Simulation summary

The (0001) face of 4H-germanium (6.7 Å thick hydrogen-passivated film) was studied in DFT-PBE, where its distance between the film's outermost nuclei other than H equals 4.045 Å and its shortest distance between two atoms other than H equals 2.474 Å. Within DFT-PBEsol, the (001) face of PtPb<sub>4</sub> in Ccce (10.0 Å thin film) is found to have a work function of 4.04 eV. Substitutional I on the Te site (site 2 of 4) in a sheet of BiSbSeTe<sub>2</sub> (substitution level 1/8) was studied in DFT-PBE, where its substitution energy equals 0.19 eV. The (110) face of NiCu<sub>5</sub> in P4/mmm (3.6 Å thin film) was studied in DFT-PBEsol, where its work function equals 4.92 eV. Within DFT-PBE, a neutral vacancy on the N sublattice in cubic hafnium(IV) nitride (N-rich case, periodic cell with 28 atoms) (remark: doubtful: it includes the strain energy of another functional's geometry) is found to have a formation energy of 3.48 eV. The (110) face of L10 titanium aluminide (12.0 Å thin film) was studied in LDA (VWN) (remark: doubtful: it includes the strain energy of another functional's geometry), where its surface energy equals 1.92 J/m². Within DFT (LDA), Sn<sub>3</sub>Ge<sub>8</sub>C in Pm is found to have a density of states within about 0.4 eV of the Fermi level of 0.151 states/eV per atom. A (001) surface slab of silica (SiO<sub>2</sub>) (thickness of about 8 Å, with substitution of the outermost Si by Hf) was studied in DFT-HSE06, where its ionization energy equals 3.59 eV. In<sub>3</sub>Al<sub>3</sub>SbP<sub>2</sub>As<sub>3</sub> in P31m was studied in DFT-PBEsol, where its volume equals 25.4 Å³ per atom. Substitutional Ga on the Si site in ordered TiSi<sub>0.5</sub>Ge<sub>0.5</sub> in Pmmm (with 25% gallium) was studied in r²SCAN+rVV10, where its density of states within about 0.4 eV of the Fermi level equals 0.545 states/eV per atom. Within DFT-PBEsol, the (11-20) face of CdGePAs in R3m (8.2 Å thin film) is found to have an electron affinity of 4.65 eV. cubic strontium fluoride was studied in DFT-PBEsol, where its lattice constant a equals 5.758 Å. As measured, it has a = 5.79 Å (CaF2 type). Within PBE+D3(BJ), molybdenum sulfide selenide (MoSeS) in Pm is found to have a mean spacing of the layers of 6.178 Å. A neutral vacancy on the H sublattice in rokühnite (H<sub>4</sub>FeO<sub>2</sub>Cl<sub>2</sub>) (36 atoms per supercell) was studied in DFT-PBE (remark: doubtful), where its largest spin moment on one atom equals 3.282 μB. The (11-20) surface of HgZnSSe in P3m1 (6.1 Å film) was studied in HSE06@PBE, where its electron affinity equals 3.97 eV. In<sub>5</sub>GaAs<sub>6</sub> in Cm was studied in PET-OMat-S (machine-learned potential), where its shear modulus (Hill average) equals 26.67 GPa, its Young's modulus (Hill average) equals 67.89 GPa, its Poisson's ratio (Hill average) equals 0.273, its Vickers hardness (empirical estimate) equals 4.028 GPa, its longitudinal speed of sound in a polycrystal equals 4.018 km/s and its transverse speed of sound in a polycrystal equals 2.247 km/s. Within DFT-PBEsol, the (11-20) face of ordered Mg<sub>0.25</sub>Zn<sub>0.75</sub>O in R3m (6.4 Å thin film) is found to have an electron affinity of 4.08 eV. Ru3Co4 in C2/m was studied in DFT-r2SCAN (remark: doubtful: it includes the strain energy of another functional's geometry), where its formation energy equals 0.35 eV per atom. A two-dimensional (2D) nanosheet of molybdenum trioxide-II in P2<sub>1</sub>/m (1L) was studied in DFT-r2SCAN, where its electron effective mass equals 0.66 electron masses. The (100) face of ferroelectric orthorhombic zirconia (5.3 Å thin film) was studied in PBE0@PBE (remark: doubtful: a label or description may not fit the structure that was computed), where its ionization energy equals 8.93 eV. Substitutional W on the Re site in Re<sub>2</sub>RuB<sub>2</sub> in P4/mbm (with 12.5% tungsten) was studied in DFT-r2SCAN, where its density of states within about 0.4 eV of the Fermi level equals 0.538 states/eV per atom. The (001) surface of PbWS4 in I41/a (11.6 Å film) was studied in DFT-PBEsol, where its surface energy equals 0.13 J/m². Within DFT (LDA), the (0001) face of hcp rhodium in P6<sub>3</sub>/mmc (4.3 Å thin film) is found to have a surface energy of 2.65 J/m². Within DFT-PBE, the (001) surface of Ta3Ge2Si4 in C2 (13.3 Å film) is found to have a computed band gap of 0.00 eV. The (100) face of IrCoSi<sub>2</sub> in P2<sub>1</sub> (9.1 Å thin film) was studied in PET-OMat-S (machine-learned potential), where its surface energy equals 1.97 J/m². Within r²SCANh, the (100) face of orthorhombic strontium hafnate in Pnma (11.6 Å thin film) is found to have an ionization energy of 6.59 eV. CaAg2P2 in I4/mmm was studied in DFT-PBE, where its volume equals 19.4 Å³ per atom. The (010) face of ordered In<sub>0.5</sub>Ga<sub>0.5</sub>N in Pmc2<sub>1</sub> (17.7 Å thin film) was studied in DFT-PBE, where its surface energy equals 1.37 J/m². The (100) face of ordered Al<sub>0.2</sub>Sc<sub>0.8</sub>N in I4/m (13.9 Å thin film) was studied in DFT-PBEsol, where its electron affinity equals 3.29 eV. a (110)-oriented K4PtNiH4 surface in P4/mmm (5.7 Å film) was studied in HSEsol, where its ionization energy equals 2.77 eV. Within DFT-PBEsol, the (110) face of GeNiSi in F-43m (7.8 Å thin film) is found to have a mean distance to the nearest neighbour of 2.354 Å, a distance between the film's outermost nuclei of 6.074 Å and a shortest distance between two atoms of 2.281 Å. The (11-20) face of AlInO<sub>3</sub> in R3c (10.4 Å thin film) was studied in DFT-PBE, where its ionization energy equals 6.59 eV.